GGA-PBEsol gives cubic Al4AsP3 (space group No. 215) a mean atomic volume of 21.1 A^3/atom.